Relaxed structures from a DFT study of Al on Si's site next to a vacancy of Si in Si (Fd-3m)

They can include metastable forms and reference structures, such as a clean host or a free molecule. Learned potentials proposed many of the starting structures, and made any amorphous part.

A periodic cell (AlSi254, charge -1, net moment 2 μB), relaxed in HSE06:
255
Lattice="-10.8781 10.8781 10.8781 10.8781 -10.8781 10.8781 10.8781 10.8781 -10.8781" pbc="T T T"
Si 9.518 9.515 -9.516
Si 10.875 8.152 -8.153
Si 8.159 10.876 -8.156
Si 9.521 6.789 -6.786
Si 14.951 6.801 -6.793
Si 6.817 9.513 -6.78
Si 12.239 9.513 -6.793
Si 9.52 12.233 -6.795
Si 10.892 5.453 -5.41
Si 8.19 8.159 -5.407
Si 5.441 10.876 -5.438
Si 8.159 13.595 -5.438
Si 5.439 16.31 -5.43
Si 9.519 4.081 -4.078
Si 6.81 6.789 -4.076
Si 4.081 9.515 -4.078
Si 6.801 12.233 -4.077
Si 4.079 14.951 -4.074
Si 14.951 4.132 -4.027
Si 12.257 6.818 -4.035
Si 9.57 9.513 -4.026
Si 10.892 2.749 -2.705
Si 16.313 2.726 -2.716
Si 8.187 5.453 -2.705
Si 5.444 8.152 -2.721
Si 2.719 10.875 -2.718
Si 8.164 10.875 -2.716
Si 5.439 13.592 -2.715
Si 13.639 5.54 -2.618
Si 10.979 8.201 -2.618
Si 9.521 1.372 -1.369
Si 14.951 1.365 -1.357
Si 1.36 4.079 -1.362
Si 6.81 4.083 -1.369
Si 17.674 4.079 -1.36
Si 4.079 6.788 -1.37
Si 1.356 9.518 -1.357
Si 6.803 9.513 -1.357
Si 4.078 12.234 -1.355
Si 9.518 12.235 -1.36
Si 1.357 14.957 -1.358
Si 12.257 4.123 -1.34
Si 9.562 6.818 -1.34
Si 5.448 0.01 -0.002
Si 10.875 0.005 -0.006
Si 16.313 0.002 0.001
Si 2.722 2.718 -0.003
Si 13.602 2.734 0.005
Si 8.19 2.752 0.001
Si 5.444 5.437 -0.006
Si 10.979 5.541 0.043
Si 2.72 8.155 -0.003
Si 8.172 8.164 0.005
Si 5.44 10.875 0.001
Si 2.715 13.596 0.003
Si 5.435 16.318 0
Si 2.715 19.033 0.001
Si 0 21.753 0
Si 4.082 -1.357 1.358
Si 9.518 -1.357 1.356
Si 14.96 -1.362 1.363
Si 1.363 1.356 1.359
Si 6.817 1.378 1.355
Si 12.239 1.365 1.355
Si 17.676 1.36 1.362
Si -1.355 4.073 1.36
Si 4.081 4.08 1.356
Si 9.57 4.132 1.355
Si 14.962 4.094 1.365
Si 1.356 6.801 1.36
Si 6.803 6.801 1.355
Si 12.393 6.955 1.37
Si 4.076 9.521 1.363
Si 9.533 9.523 1.365
Si 1.352 12.239 1.365
Si 6.798 12.237 1.362
Si 4.075 14.958 1.363
Si 1.348 17.666 1.36
Si 5.435 -2.718 2.722
Si 16.326 -2.722 2.73
Si 2.72 -0.004 2.722
Si 8.159 0.002 2.718
Si 13.598 0.002 2.716
Si 0.004 2.713 2.72
Si 5.441 2.72 2.718
Si 10.881 2.726 2.716
Si 16.316 2.724 2.72
Si -2.711 5.432 2.721
Si 2.719 5.44 2.717
Si 8.164 5.442 2.716
Si 13.598 5.452 2.729
Si -0.008 8.163 2.717
Si 5.44 8.16 2.716
Si 10.89 8.16 2.729
Si 2.717 10.888 2.73
Si 8.162 10.878 2.72
Si -0.016 13.592 2.727
Si 5.436 13.598 2.722
Si -2.726 16.302 2.727
Si 2.713 16.315 2.725
Si 9.519 -4.08 4.078
Si 6.798 -1.357 4.079
Si 12.242 -1.361 4.076
Si 4.081 1.359 4.079
Si 9.52 1.363 4.075
Si 14.959 1.36 4.079
Si -4.077 4.079 4.082
Si 1.359 4.08 4.078
Si 6.801 4.081 4.075
Si 12.237 4.079 4.077
Si -1.365 6.799 4.078
Si 4.078 6.803 4.076
Si 9.518 6.799 4.077
Si 1.352 9.523 4.081
Si 6.798 9.521 4.079
Si -1.393 12.221 4.062
Si 4.074 12.257 4.098
Si 1.35 14.961 4.092
Si 6.793 14.959 4.083
Si 5.435 -5.436 5.445
Si 8.159 -2.719 5.439
Si 13.6 -2.723 5.438
Si 0.002 -0.004 5.445
Si 5.438 0 5.444
Si 10.882 0 5.433
Si 2.719 2.72 5.439
Si 8.159 2.721 5.437
Si 13.598 2.719 5.44
Si -0.003 5.442 5.439
Si 5.439 5.443 5.433
Si 10.877 5.439 5.437
Si -2.775 8.163 5.385
Si 2.715 8.162 5.438
Si 8.157 8.159 5.44
Si 13.592 8.154 5.421
Si -0.016 10.886 5.434
Si 5.436 10.881 5.44
Si 10.87 10.879 5.448
Si -2.724 13.594 5.436
Si 8.155 13.599 5.44
Si -5.432 16.302 5.434
Si 2.724 -2.715 5.454
Si 2.719 13.63 5.471
Si 9.517 -6.798 6.8
Si 6.796 -4.079 6.799
Si 12.238 -4.081 6.799
Si 4.083 -1.355 6.814
Si 9.523 -1.359 6.793
Si 1.359 1.357 6.799
Si 6.801 1.362 6.798
Si 12.237 1.359 6.8
Si -1.36 4.079 6.8
Si 4.079 4.085 6.793
Si 9.518 4.08 6.798
Si -4.081 6.799 6.794
Si 1.357 6.8 6.799
Si 6.797 6.798 6.8
Si 12.239 6.801 6.793
Si -1.394 9.515 6.765
Si 4.075 9.521 6.8
Si 9.511 9.519 6.804
Si -4.097 12.22 6.767
Si 6.793 12.241 6.801
Si 1.35 12.25 6.803
Si 13.601 -5.459 8.139
Si -0.02 8.163 8.139
Si -2.726 10.886 8.144
Si -5.432 13.592 8.144
Si 8.156 -5.439 8.159
Si 5.447 -2.718 8.171
Si 10.877 -2.722 8.159
Si 2.72 0.009 8.171
Si 8.167 0.001 8.152
Si -0.001 2.718 8.159
Si 5.439 2.729 8.152
Si 10.875 2.719 8.162
Si -2.721 5.442 8.157
Si 2.716 5.439 8.159
Si 8.157 5.437 8.162
Si 13.595 5.439 8.158
Si -5.442 8.163 8.152
Si 5.435 8.159 8.16
Si 10.878 8.156 8.158
Si 2.713 10.884 8.157
Si 8.152 10.879 8.163
Si 9.519 -9.52 9.518
Si 9.512 -4.077 9.521
Si 6.797 -1.346 9.504
Si 4.092 1.359 9.504
Si 9.513 1.359 9.519
Si -4.081 4.08 9.518
Si 1.361 4.074 9.521
Si 6.797 4.074 9.519
Si -6.8 6.801 9.516
Si -1.361 6.8 9.517
Si 4.078 6.796 9.521
Si 9.517 6.797 9.52
Si -9.517 9.518 9.516
Si -4.079 9.523 9.512
Si 1.349 9.519 9.508
Si 6.794 9.517 9.523
Si -6.794 12.239 9.512
Si 4.089 -3.923 9.675
Si 1.515 -1.35 9.675
Si 5.283 -0.155 10.849
Si 8.159 -8.159 10.879
Si 5.447 -5.427 10.88
Si 10.877 -5.439 10.876
Si 8.139 -2.724 10.874
Si 0.012 0.009 10.88
Si 10.871 -0.002 10.883
Si -2.721 2.72 10.879
Si 2.714 2.701 10.874
Si 8.103 2.665 10.883
Si -0.001 5.439 10.876
Si 5.436 5.432 10.883
Si 10.858 5.419 10.883
Si -2.722 8.162 10.875
Si 2.715 8.159 10.875
Si 8.156 8.155 10.881
Al 3.506 -1.933 11.665
Si 9.501 -1.366 12.232
Si 6.693 1.255 12.189
Si 9.484 4.046 12.235
Si -1.367 4.085 12.238
Si 4.073 4.063 12.232
Si -4.084 6.803 12.237
Si 1.361 6.796 12.238
Si 6.799 6.792 12.243
Si 6.797 -4.094 12.252
Si 1.344 1.359 12.252
Si 5.283 -2.749 13.443
Si 2.69 -0.155 13.443
Si 8.108 -0.022 13.576
Si -0.008 2.729 13.599
Si 5.416 2.67 13.576
Si -2.726 5.443 13.598
Si 2.723 5.432 13.595
Si 0 8.159 13.595
Si 6.693 -1.409 14.853
Si 4.029 1.255 14.853
Si 6.781 4.047 14.94
Si 4.092 -4.094 14.957
Si 1.344 -1.346 14.957
Si -1.361 1.362 14.96
Si 1.36 4.074 14.957
Si 4.084 6.792 14.959
Si 5.417 -0.022 16.268
Si 2.723 2.665 16.263
Si 0.002 5.437 16.317
Si 4.075 4.046 17.644
Si 4.073 -1.366 17.661
Si 1.36 1.359 17.672
Si 2.723 -0.002 19.03
Si 0.002 2.719 19.035

A periodic cell (AlSi254, net moment 1 μB), relaxed in r2SCAN:
255
Lattice="-10.8885 10.8885 10.8885 10.8885 -10.8885 10.8885 10.8885 10.8885 -10.8885" pbc="T T T"
Si 10.888 10.885 -10.886
Si 9.525 9.524 -9.525
Si 8.164 10.885 -8.164
Si 14.967 6.804 -6.804
Si 6.805 9.522 -6.8
Si 12.237 9.516 -6.805
Si 9.527 12.245 -6.803
Si 6.803 14.967 -6.803
Si 10.871 5.437 -5.438
Si 16.329 5.444 -5.442
Si 8.161 8.154 -5.438
Si 13.603 8.162 -5.441
Si 5.453 10.887 -5.434
Si 10.885 10.882 -5.441
Si 8.166 13.606 -5.442
Si 5.444 16.329 -5.441
Si 14.966 4.101 -4.066
Si 6.792 6.78 -4.096
Si 12.238 6.808 -4.074
Si 4.088 9.523 -4.08
Si 9.53 9.52 -4.072
Si 6.823 12.244 -4.064
Si 4.083 14.967 -4.081
Si 10.871 2.728 -2.729
Si 16.329 2.724 -2.723
Si 8.162 5.441 -2.725
Si 13.605 5.473 -2.693
Si 5.453 8.155 -2.726
Si 10.899 8.178 -2.698
Si 2.724 10.885 -2.722
Si 8.198 10.888 -2.691
Si 5.446 13.606 -2.72
Si 2.722 16.325 -2.716
Si 14.967 1.362 -1.362
Si 1.365 4.078 -1.367
Si 6.792 4.07 -1.387
Si 12.238 4.092 -1.359
Si 17.69 4.084 -1.362
Si 4.085 6.774 -1.392
Si 9.528 6.807 -1.359
Si 1.362 9.524 -1.362
Si 6.819 9.52 -1.355
Si 4.085 12.245 -1.359
Si 1.357 14.966 -1.355
Si 6.806 14.966 -1.36
Si 4.081 17.686 -1.355
Si 1.358 20.412 -1.36
Si 5.441 0.002 -0.003
Si 16.329 0.001 -0.001
Si 2.726 2.72 -0.002
Si 8.161 2.728 -0.012
Si 13.603 2.725 -0.004
Si 0.001 5.444 -0.002
Si 5.453 5.44 -0.011
Si 16.326 5.448 0.003
Si 10.899 5.468 0.012
Si 2.725 8.147 -0.019
Si 8.197 8.181 0.015
Si -0.002 10.885 0
Si 5.449 10.882 -0.001
Si 2.722 13.605 0.003
Si -0.004 16.33 0.004
Si 5.445 16.326 0.004
Si 2.719 19.051 0.003
Si 12.237 1.361 1.35
Si 4.081 -1.36 1.36
Si 9.525 -1.359 1.358
Si 14.969 -1.362 1.362
Si 1.36 1.361 1.36
Si 6.805 1.366 1.356
Si 17.693 1.358 1.361
Si 4.088 4.086 1.357
Si 9.53 4.094 1.353
Si 14.965 4.083 1.362
Si 1.362 6.804 1.358
Si 6.819 6.811 1.354
Si 12.263 6.839 1.381
Si 4.084 9.517 1.351
Si 9.575 9.547 1.381
Si 1.357 12.248 1.363
Si 6.81 12.244 1.363
Si 4.081 14.967 1.365
Si 1.356 17.69 1.364
Si 5.44 -2.723 2.723
Si 10.887 -2.719 2.719
Si 16.33 -2.725 2.725
Si 2.716 -0.004 2.724
Si 8.164 0.002 2.719
Si 13.605 0.002 2.718
Si -0.002 2.721 2.724
Si 5.453 2.732 2.721
Si 10.885 2.726 2.716
Si 16.33 2.722 2.72
Si -2.726 5.445 2.726
Si 2.724 5.444 2.719
Si 8.198 5.475 2.722
Si 13.613 5.452 2.726
Si -0.002 8.167 2.719
Si 5.449 8.165 2.716
Si 2.722 10.884 2.718
Si 8.18 10.891 2.725
Si -0.008 13.607 2.726
Si 5.445 13.607 2.723
Si 2.717 16.329 2.725
Si -0.021 19.034 2.726
Si 10.991 8.264 2.764
Si 6.804 -1.361 4.08
Si 12.249 -1.362 4.084
Si 4.086 1.363 4.08
Si 9.526 1.363 4.079
Si 14.974 1.358 4.086
Si 1.362 4.082 4.081
Si 6.823 4.102 4.078
Si 12.249 4.084 4.079
Si -1.363 6.804 4.081
Si 4.085 6.807 4.079
Si 9.579 6.854 4.079
Si 1.357 9.53 4.081
Si 6.81 9.53 4.078
Si -1.378 12.245 4.079
Si 4.08 12.252 4.086
Si 1.353 14.971 4.088
Si 6.804 14.97 4.085
Si -1.396 17.661 4.082
Si 10.891 -5.445 5.447
Si 8.164 -2.723 5.445
Si 13.614 -2.724 5.442
Si 5.442 -0.002 5.444
Si 10.886 0.002 5.443
Si 2.721 2.72 5.444
Si 8.166 2.724 5.44
Si 13.61 2.722 5.442
Si -0.001 5.442 5.444
Si 5.446 5.446 5.439
Si 10.889 5.446 5.442
Si -2.723 8.165 5.449
Si 2.722 8.169 5.439
Si 8.172 8.168 5.439
Si -0.008 10.892 5.44
Si 5.445 10.889 5.44
Si -2.772 13.589 5.423
Si 13.604 8.161 5.465
Si 2.718 13.619 5.453
Si -4.189 12.205 6.705
Si 6.801 -4.084 6.806
Si 12.253 -4.089 6.801
Si 4.076 -1.36 6.805
Si 9.526 -1.364 6.805
Si 1.361 1.357 6.806
Si 6.803 1.363 6.801
Si 12.25 1.358 6.805
Si -1.363 4.079 6.805
Si 4.083 4.085 6.801
Si 9.526 4.083 6.802
Si -4.084 6.802 6.807
Si 1.357 6.811 6.799
Si 6.807 6.806 6.8
Si 12.243 6.792 6.813
Si -6.802 9.505 6.808
Si -1.369 9.531 6.802
Si 4.081 9.531 6.801
Si 9.525 9.521 6.805
Si 1.353 12.254 6.805
Si 6.804 12.251 6.803
Si -1.394 14.955 6.789
Si 13.612 -5.492 8.118
Si -2.777 10.891 8.116
Si -5.461 13.589 8.13
Si 10.891 -8.164 8.165
Si 8.164 -5.444 8.166
Si 5.437 -2.719 8.171
Si 10.889 -2.724 8.166
Si 2.725 0.004 8.174
Si 8.162 0.003 8.167
Si 0.001 2.72 8.168
Si 5.444 2.725 8.163
Si 10.888 2.722 8.164
Si -2.722 5.44 8.168
Si 8.166 5.445 8.162
Si 2.722 5.45 8.159
Si -5.441 8.157 8.178
Si -0.004 8.17 8.164
Si 5.445 8.171 8.159
Si 10.886 8.163 8.168
Si 2.717 10.891 8.163
Si 8.165 10.889 8.165
Si 9.527 -4.085 9.526
Si 6.8 -1.365 9.527
Si 4.082 1.373 9.531
Si 9.525 1.359 9.527
Si 1.355 4.091 9.514
Si 6.804 4.085 9.525
Si -1.364 6.808 9.525
Si 4.08 6.811 9.52
Si 9.524 6.802 9.53
Si -4.087 9.528 9.524
Si 1.356 9.531 9.524
Si 6.803 9.526 9.528
Si -6.811 12.244 9.518
Si -1.396 12.248 9.495
Si 9.529 12.244 9.525
Si 4.079 -4.037 9.574
Si 1.375 -1.341 9.562
Si -1.309 1.357 9.577
Si 8.165 -8.166 10.887
Si 8.161 -2.72 10.891
Si 5.445 0.014 10.897
Si -2.717 2.717 10.89
Si 2.715 2.743 10.884
Si 8.165 2.726 10.887
Si -0.002 5.446 10.885
Si 5.448 5.455 10.879
Si -2.724 8.169 10.887
Si 2.719 8.17 10.885
Si 8.165 8.165 10.891
Si -0.021 10.892 10.868
Si 2.747 -2.63 10.981
Si 0.103 0.042 10.987
Si 9.526 -6.806 12.247
Si 6.8 -4.084 12.246
Si 6.791 1.37 12.246
Si -1.364 4.083 12.244
Si 4.086 4.086 12.227
Si -4.086 6.806 12.248
Si 1.358 6.807 12.245
Si 9.521 -1.359 12.252
Si 9.519 4.08 12.253
Si 6.802 6.802 12.251
Si 4.102 -1.233 12.379
Si 1.528 1.379 12.387
Si 5.445 -2.715 13.625
Si 8.146 -0.003 13.609
Si 5.274 2.584 13.592
Si 0.01 2.725 13.599
Si -2.724 5.444 13.611
Si 2.72 5.44 13.597
Si 8.111 5.393 13.613
Al 3.4 0.679 14.289
Si 6.7 3.983 14.928
Si 4.082 -4.081 14.983
Si 6.792 -1.366 14.981
Si 1.528 -1.225 14.989
Si -1.344 1.362 14.972
Si 1.357 4.074 14.956
Si -1.36 6.803 14.967
Si 4.077 6.796 14.966
Si 5.274 -0.019 16.193
Si 2.7 2.593 16.202
Si 0.011 -0.011 16.335
Si -2.719 2.718 16.329
Si 5.428 5.409 16.311
Si 4.055 3.99 17.6
Si 1.357 1.345 17.684
Si -1.359 4.079 17.69
Si 2.721 -0.013 19.05

A periodic cell (AlSi254, charge -1, net moment 2 μB), relaxed in r2SCAN:
255
Lattice="-10.8885 10.8885 10.8885 10.8885 -10.8885 10.8885 10.8885 10.8885 -10.8885" pbc="T T T"
Si 9.528 9.524 -9.523
Si 10.886 8.161 -8.159
Si 8.166 10.887 -8.163
Si 9.531 6.797 -6.79
Si 14.966 6.808 -6.798
Si 6.824 9.523 -6.785
Si 12.251 9.523 -6.798
Si 9.528 12.246 -6.802
Si 10.904 5.461 -5.411
Si 8.199 8.168 -5.41
Si 5.446 10.887 -5.443
Si 5.444 16.33 -5.438
Si 9.529 4.086 -4.08
Si 6.819 6.797 -4.078
Si 4.086 9.524 -4.081
Si 6.807 12.246 -4.081
Si 4.082 14.968 -4.079
Si 14.966 4.138 -4.028
Si 12.27 6.827 -4.033
Si 9.581 9.523 -4.028
Si 16.33 2.728 -2.719
Si 10.904 2.754 -2.705
Si 8.198 5.461 -2.705
Si 5.45 8.161 -2.723
Si 2.722 10.885 -2.719
Si 8.171 10.887 -2.719
Si 5.444 13.607 -2.718
Si 13.658 5.551 -2.615
Si 10.994 8.215 -2.615
Si 9.531 1.376 -1.369
Si 14.966 1.367 -1.358
Si 1.362 4.083 -1.362
Si 6.819 4.088 -1.369
Si 17.696 4.078 -1.361
Si 4.084 6.795 -1.37
Si 1.358 9.527 -1.357
Si 6.811 9.523 -1.358
Si 4.082 12.247 -1.356
Si 9.522 12.252 -1.361
Si 1.358 14.971 -1.358
Si 12.27 4.132 -1.339
Si 9.575 6.827 -1.339
Si 0.002 -0.004 0.002
Si 5.454 0.011 0
Si 10.886 0.007 -0.005
Si 16.329 0.003 0.002
Si 2.725 2.721 -0.002
Si 13.615 2.738 0.006
Si 8.199 2.756 0.002
Si 5.45 5.443 -0.005
Si 10.994 5.551 0.049
Si 2.723 8.163 -0.002
Si 8.181 8.172 0.006
Si -0.007 10.886 0.006
Si 5.446 10.886 0.002
Si 2.718 13.61 0.004
Si 2.718 19.052 0.002
Si 4.086 -1.357 1.36
Si 9.528 -1.358 1.358
Si 14.974 -1.362 1.365
Si 1.364 1.359 1.361
Si 6.824 1.381 1.357
Si 12.251 1.367 1.357
Si 17.693 1.361 1.364
Si -1.359 4.08 1.362
Si 4.086 4.085 1.358
Si 9.581 4.138 1.357
Si 14.976 4.101 1.367
Si 1.358 6.808 1.361
Si 6.811 6.808 1.357
Si 12.41 6.967 1.382
Si 4.081 9.531 1.365
Si 9.544 9.533 1.367
Si 6.804 12.25 1.364
Si 1.354 12.252 1.368
Si 4.079 14.973 1.365
Si 1.35 17.684 1.363
Si 5.441 -2.721 2.726
Si 10.89 -2.721 2.719
Si 16.342 -2.723 2.733
Si 2.722 -0.003 2.726
Si 8.166 0.003 2.721
Si 13.61 0.003 2.72
Si 0.002 2.719 2.724
Si 5.446 2.723 2.721
Si 10.89 2.728 2.721
Si 16.331 2.727 2.722
Si -2.718 5.442 2.723
Si 2.722 5.447 2.719
Si 8.171 5.447 2.721
Si 13.603 5.452 2.735
Si -0.007 8.172 2.721
Si 5.446 8.167 2.72
Si 10.895 8.16 2.735
Si 2.72 10.899 2.733
Si 8.17 10.888 2.722
Si -0.015 13.606 2.732
Si 5.442 13.612 2.725
Si -2.728 16.319 2.732
Si 2.715 16.331 2.729
Si 6.804 -1.358 4.084
Si 12.253 -1.362 4.082
Si 4.085 1.361 4.084
Si 9.528 1.364 4.08
Si 14.973 1.361 4.084
Si -4.083 4.084 4.085
Si 1.36 4.087 4.081
Si 6.807 4.085 4.08
Si 12.248 4.079 4.087
Si -1.368 6.808 4.082
Si 4.082 6.81 4.081
Si 9.522 6.805 4.087
Si 14.978 6.793 4.077
Si 1.354 9.534 4.086
Si 6.804 9.53 4.084
Si 12.237 9.535 4.077
Si -1.394 12.233 4.068
Si 4.078 12.269 4.104
Si 1.351 14.977 4.098
Si 6.801 14.973 4.087
Si 8.169 -2.721 5.442
Si 13.613 -2.725 5.444
Si 10.891 0.001 5.441
Si -2.722 2.721 5.446
Si 2.722 2.726 5.442
Si 8.166 2.723 5.444
Si 13.61 2.719 5.449
Si -0.003 5.448 5.444
Si 5.444 5.448 5.441
Si 10.886 5.443 5.444
Si -2.777 8.172 5.391
Si 2.718 8.17 5.444
Si 8.162 8.167 5.449
Si 13.605 8.162 5.428
Si -0.015 10.898 5.441
Si 5.442 10.891 5.446
Si -2.726 13.608 5.442
Si -5.436 16.319 5.441
Si 5.441 -5.442 5.451
Si 2.727 -2.716 5.461
Si 0.001 -0.002 5.451
Si 5.442 -0.001 5.45
Si 10.885 10.889 5.45
Si 2.723 13.644 5.478
Si 9.528 -6.805 6.806
Si 6.807 -4.083 6.801
Si 12.251 -4.085 6.806
Si 4.087 -1.356 6.823
Si 9.53 -1.361 6.802
Si 1.36 1.364 6.801
Si 6.806 1.363 6.807
Si 12.248 1.358 6.81
Si -1.362 4.085 6.806
Si 4.082 4.087 6.802
Si 9.526 4.083 6.808
Si -4.086 6.808 6.801
Si 1.358 6.807 6.806
Si 6.801 6.805 6.81
Si 12.25 6.807 6.801
Si -1.395 9.526 6.773
Si 4.079 9.531 6.807
Si 9.523 9.527 6.809
Si -4.101 12.233 6.774
Si 1.351 12.264 6.811
Si 6.801 12.252 6.807
Si 13.615 -5.463 8.148
Si -0.02 8.171 8.148
Si 8.165 -5.445 8.166
Si 5.456 -2.729 8.174
Si 10.888 -2.724 8.168
Si 2.714 0.013 8.174
Si 8.171 0.001 8.165
Si -0.002 2.722 8.166
Si 5.444 2.727 8.165
Si 10.885 2.721 8.171
Si -2.724 5.448 8.165
Si 2.719 5.445 8.168
Si 8.164 5.442 8.171
Si 13.607 5.445 8.167
Si -5.447 8.172 8.161
Si 5.439 8.167 8.17
Si 10.888 8.164 8.167
Si -8.162 10.886 8.161
Si -2.728 10.898 8.153
Si 2.715 10.895 8.166
Si 8.162 10.889 8.17
Si -5.436 13.606 8.153
Si 9.522 -4.082 9.53
Si 6.797 -1.354 9.516
Si 4.089 1.354 9.516
Si 9.521 1.359 9.53
Si -4.087 4.087 9.528
Si 1.361 4.079 9.53
Si 6.802 4.078 9.53
Si -6.807 6.808 9.526
Si -1.362 6.807 9.526
Si 4.082 6.803 9.531
Si 9.526 6.803 9.53
Si -9.525 9.527 9.526
Si -4.082 9.534 9.522
Si 1.35 9.529 9.518
Si 6.802 9.527 9.532
Si -6.8 12.252 9.522
Si 4.102 -3.921 9.69
Si 1.522 -1.341 9.69
Si 8.169 -8.169 10.89
Si 5.456 -5.437 10.882
Si 10.888 -5.444 10.887
Si 8.148 -2.727 10.885
Si 5.282 -0.161 10.87
Si 0.006 0.013 10.882
Si -2.726 2.726 10.89
Si 2.716 2.705 10.885
Si 8.111 2.668 10.895
Si -5.449 5.447 10.89
Si 0 5.445 10.887
Si 5.441 5.438 10.894
Si 10.868 5.425 10.894
Si -2.724 8.17 10.886
Si 2.718 8.168 10.886
Si 8.164 8.163 10.893
Al 3.403 -2.041 11.571
Si 9.511 -1.366 12.245
Si 6.698 1.255 12.202
Si 4.077 4.068 12.245
Si 9.493 4.05 12.249
Si -4.087 6.81 12.25
Si 1.363 6.803 12.25
Si 6.797 -4.095 12.258
Si 1.348 1.354 12.258
Si -1.366 4.087 12.25
Si 6.806 6.799 12.256
Si 5.282 -2.742 13.45
Si 2.701 -0.161 13.45
Si 8.117 -0.021 13.59
Si -0.003 2.727 13.612
Si 5.422 2.674 13.59
Si -2.727 5.448 13.612
Si 2.726 5.439 13.609
Si 6.698 -1.409 14.866
Si 4.034 1.255 14.866
Si -1.361 1.363 14.974
Si 1.362 4.078 14.97
Si 6.788 4.052 14.956
Si -1.358 6.805 14.97
Si 4.088 6.799 14.974
Si 5.422 -0.021 16.285
Si -2.724 2.723 16.334
Si 2.726 2.668 16.279
Si 0.003 5.442 16.332
Si 4.077 -1.366 17.679
Si 1.362 1.359 17.689
Si 4.081 4.05 17.661
Si 0.003 2.721 19.053
Si -1.358 1.358 20.416
